Within PET-OMat-S (machine-learned potential), a (001)-oriented Co2SbAsSe2 surface (No. 4) (t_film = 5.8 Å) is found to have a surface energy of 0.6 J/m².
Within PET-OMAD-S (machine-learned potential), a (110)-oriented zinc-blende ZnS surface (No. 216) (t_film = 11.6 Å) is found to have a surface energy of 0.5 J/m².
The (100) surface of VNbSe4 (Cmmm) (8.7 Å film) was studied in GGA-PBEsol, where its mean distance to the nearest neighbour equals 2.427 Å, its distance between the film's outermost nuclei equals 8.372 Å and its shortest distance between two atoms equals 2.347 Å.
Within SevenNet-l3i5 (machine-learned potential), Al substituting for Zn in MgZnSe2 (R-3m) (1 in 7) is found to have a substitution energy of -0.9 eV.
Within LDA, a (100)-oriented Fe2Ni3 surface (No. 12) (t_film = 7.1 Å) is found to have a density of states within about 0.2 eV of the Fermi level of 1.079 states/eV per atom, a spin polarisation near the Fermi level of -65.89 % and a largest spin moment on one atom of 3.019 μB.
ordered CuHf0.5Zr1.5 (No. 8) was studied in GGA-PBEsol, where its volume equals 19 Å³ per atom.
H_i (q = 0) in monostrontium ruthenate (No. 63) (30-atom supercell, elemental reference states) was studied in optB88-vdW (remark: doubtful: it includes the strain energy of another functional's geometry), where its formation energy equals -0.1 eV.
As_S (site 2 of 2) in ordered CdS0.75Se0.25 (No. 166) (on 1 of 12 sublattice sites) was studied in GGA-PBEsol, where its density of states within about 0.4 eV of the Fermi level equals 0.208 states/eV per atom.
Within GGA-PBE, ZrNb3C4 (No. 166) is found to have a lattice constant a of 3.206 Å and a lattice constant c of 31.46 Å.
Within LDA, V_Pb (q = 0) in galena (lead monosulfide) (No. 225) (32-atom supercell, Pb-rich conditions) (remark: doubtful: it includes the strain energy of another functional's geometry) is found to have a formation energy of 2.8 eV.
Within LDA, an isolated sheet of α-molybdenum(III) chloride (2L) is found to have an electron affinity of 5.2 eV.
Within GGA-PBEsol, an isolated sheet of ordered GaSe0.5Te0.5 is found to have a lattice constant a of 3.907 Å, a mean distance to the nearest neighbour of 2.505 Å, a height between the outermost atoms of 4.894 Å and a mean distance from Te to its 3 nearest neighbours of 2.626 Å.
Within r²SCAN, Cd_Na in NaIO2F2 (No. 63) (on 1 of 4 sublattice sites) (remark: doubtful) is found to have a net spin moment of the cell of 1.001 μB.
Within GGA-PBE, a (11-20)-oriented Ga3AsSb2 surface (No. 156) (t_film = 6.4 Å) is found to have an ionization energy of 4.8 eV.
Within r2SCAN+D4, a (11-20)-oriented ordered Hg0.5Zn0.5O surface (No. 156) (t_film = 6.8 Å) is found to have a surface energy of 0.6 J/m².
P_Si (site 5 of 5) in Si5C3Ge2 (No. 8) (on 1 of 15 sublattice sites) was studied in r²SCAN, where its substitution energy equals 0.3 eV.
Within PET-MAD-S 1.6+D3(BJ) (machine-learned potential), K2AgP (No. 63) is found to have a formation energy of -0.5 eV per atom.
A sheet of Ge4SeS3 was studied in optB86b-vdW, where its electron affinity equals 3.4 eV.
a (010)-oriented Ta2NbN3 surface (No. 44) (t_film = 9.0 Å) was studied in GGA-PBEsol, where its surface energy equals 3.5 J/m².
The (110) surface of zinc-blende InAs (F-43m) (8.6 Å film) was studied in GGA-PBEsol, where its mean distance to the nearest neighbour equals 2.620 Å, its distance between the film's outermost nuclei equals 7.024 Å and its shortest distance between two atoms equals 2.607 Å.
GaAlAsSb (No. 25) (-3% (001) epitaxial strain, {001} in tetragonal indexing) was studied in HSE, where its calculated widest gap near the Fermi level equals 0.739 eV and its calculated gap between filled and empty levels equals 0.739 eV.
Within GGA-PBEsol, a (010)-oriented orthorhombic nickel monogermanide surface (No. 62) (t_film = 3.5 Å) is found to have a mean distance to the nearest neighbour of 2.356 Å, a distance between the film's outermost nuclei of 2.644 Å and a shortest distance between two atoms of 2.356 Å.
Cd5Se2Te3 (Cm) was studied in mBJ, where its calculated widest gap near the Fermi level equals 1.372 eV and its calculated gap between filled and empty levels equals 1.372 eV. In experiments on CdSe0.4Te0.6 (alloy), the band gap is 1.32 eV (minimum of gap versus composition).
Within LAK, a (100)-oriented monoclinic GaAlO3 surface (t_film = 11.8 Å) is found to have an electron affinity of 3.4 eV.
Within HSE, V_Se (q = 0) in stannite copper cadmium germanium selenide (No. 121) (32-site supercell) is found to have a calculated widest gap near the Fermi level of 1.052 eV and a calculated gap between filled and empty levels of 1.052 eV. Experimentally, undoped Cu2CdGeSe4 (α, stannite type, I-42m) has a band gap of 1.2 eV.
An isolated sheet of Ba2ZrSnP2Cl2 was studied in GGA-PBE (remark: doubtful), where its electron affinity equals 3.1 eV.
a (100)-oriented tetragonal zirconium(IV) oxide surface (t_film = 9.0 Å) was studied in GGA-PBE, where its electron affinity equals 2.2 eV. Experimentally, ZrO2 (phase not stated) has an electron affinity of 2.5 eV.
NbSSe (No. 186) was studied in GGA-PBE (remark: doubtful: it includes the strain energy of another functional's geometry), where its formation energy equals -0.9 eV per atom.
tin(IV) oxide (No. 154) was studied in LAK, where its calculated smallest direct gap equals 2.406 eV. Experiment gives SnO2 (rutile, P42/mnm) a band gap of 3.5 eV.
Within GGA-PBE, a (100)-oriented ordered In0.6Ga0.4As surface (No. 119) (t_film = 6.4 Å) is found to have an ionization energy of 4.9 eV.
Pb substituting for Sc in Sc2AlN3 (Immm) (1 in 10) was studied in GGA-PBE, where its substitution energy equals 7.6 eV.
Within HSE06@PBE, an isolated sheet of ordered InSe0.5S0.5 (No. 156) (3L) (remark: doubtful) is found to have an electron affinity of 4.7 eV.